Simulation summary

1. third intermediate in the aqueous cleavage of the Si-N bond of SiF3-N(CH3)SiH3 (a cluster model of SiCN) by water (helped by H3PO4), 3 further explicit waters, etchant at 1 mol/L, associative path; at this point: adduct: ωB97M-V/SMD//B3LYP-D4 Wiberg bond index of the Si–N bond to the leaving group 0.45, intrinsic atomic orbital (IAO) charge on the Si center 1.92 e, partial charge on the leaving nitrogen from intrinsic atomic orbital analysis -0.78 e
2. first transition state in the aqueous cleavage of the Si-N bond of SiCl(OH)2-NHSiH3 (a cluster model of nitride with leftover Cl) by HF2⁻, 3 further explicit waters, etchant at 1 mol/L, associative path; at this point: Si-F forms: ωB97M-V/SMD//B3LYP-D4 Wiberg bond index of the Si–N bond to the leaving group 0.57, intrinsic atomic orbital (IAO) charge on the Si center 1.74 e, partial charge on the leaving nitrogen from intrinsic atomic orbital analysis -0.97 e, Wiberg index for the partially formed Si-F bond 0.16
3. second transition state in the aqueous cleavage of the Si-N bond of Si(NH2)2-NH in the ring Si(NH2)2NH(SiH2NH)3 (a cluster model of silicon nitride) by water (helped by H3PO4), 3 further explicit waters, etchant at 1 mol/L, associative path; at this point: 2 H transfers: ωB97M-V/SMD//B3LYP-D4 Wiberg bond index of the Si–N bond to the leaving group 0.73, intrinsic atomic orbital (IAO) charge on the Si center 1.72 e, partial charge on the leaving nitrogen from intrinsic atomic orbital analysis -1.19 e
4. second Si–N cleavage intermediate of SiF₃-NHSiF₃ (SiN_x cluster model) in aqueous medium with HF as the attacking reagent, 3 further explicit waters, etchant at 1 mol/L, associative path; at this point: adduct: ωB97M-V/SMD//B3LYP-D4 Wiberg bond index of the Si–N bond to the leaving group 0.61, intrinsic atomic orbital (IAO) charge on the Si center 1.97 e, partial charge on the leaving nitrogen from intrinsic atomic orbital analysis -1.23 e, Wiberg bond index of the newly formed Si–O bond 0.33
5. fifth intermediate in the aqueous cleavage of the Si-N bond of Si(NH2)(OH)2-NHSiH3 (a cluster model of silicon nitride) by HF with H3PO4, 3 further explicit waters, etchant at 1 mol/L, its parts already together, associative path; at this point: adduct: ωB97M-V/SMD//B3LYP-D4 Wiberg bond index of the Si–N bond to the leaving group 0.48, intrinsic atomic orbital (IAO) charge on the Si center 1.88 e, partial charge on the leaving nitrogen from intrinsic atomic orbital analysis -0.94 e, Wiberg bond index of the newly formed Si–F bond 0.57
6. intermediate in the aqueous cleavage of the Si-N bond of Si(NHSiH3)2F-NHSiH3 (a cluster model of silicon nitride) by acetic acid, 3 further explicit waters, etchant at 1 mol/L, associative path; at this point: adduct: ωB97M-V/SMD//B3LYP-D4 Wiberg bond index of the Si–N bond to the leaving group 0.53, intrinsic atomic orbital (IAO) charge on the Si center 1.79 e, partial charge on the leaving nitrogen from intrinsic atomic orbital analysis -0.96 e, Wiberg bond index of the newly formed Si–O bond 0.41
7. the second transition state in the aqueous cleavage of the Si-N bond of Si(NHSiH3)2F-NHSiH3 (a cluster model of silicon nitride) by HF with H3O⁺, 3 further explicit waters, etchant at 1 mol/L, its parts already together, associative path; at this point: H transfer: ωB97M-V/SMD//B3LYP-D4 Wiberg bond index of the Si–N bond to the leaving group 0.54, partial charge on the leaving nitrogen from intrinsic atomic orbital analysis -0.95 e
8. third transition state in the aqueous cleavage of the Si-N bond of Si(OH)2F-NHSiH3 (a cluster model of silicon nitride) by HF2⁻ with NH4⁺, 3 further explicit waters, etchant at 1 mol/L, its parts already together, associative path; at this point: Si-N breaks: ωB97M-V/SMD//B3LYP-D4 Wiberg bond index of the Si–N bond to the leaving group 0.23, intrinsic atomic orbital (IAO) charge on the Si center 1.98 e, partial charge on the leaving nitrogen from intrinsic atomic orbital analysis -0.97 e